Simulation summary

CdTe (F-43m), stretched along [100], otherwise unconstrained / r²SCAN / ΔV/V<sub>0</sub> at 1% tensile strain 0.2 % / ΔV/V<sub>0</sub> at 2.5% tensile strain 0.5 % / ΔV/V<sub>0</sub> at 5% tensile strain 1.0 % / ΔV/V<sub>0</sub> at 7.5% tensile strain 1.5 % / ΔV/V<sub>0</sub> at 10% tensile strain 2.0 % / ΔV/V<sub>0</sub> at 12.5% tensile strain 2.6 %
zinc-blende BP (F-43m), interstitial Cr, neutral, 1e20 defects/cm³ / HSE06 (partly with r²SCAN force constants) + T-matrix and Boltzmann transport (remark: the same calculation in r2SCAN missed its lab check; from a small supercell, whose images affect the defect strongly) / κ<sub>lat</sub> at 300 K with boundary scattering (L = 20 nm) 24.0 W m-1 K-1 / κ<sub>lat</sub> at 300 K with boundary scattering (L = 100 nm) 49.6 W m-1 K-1 / κ<sub>lat</sub> at 300 K with boundary scattering (L = 1000 nm) 94.0 W m-1 K-1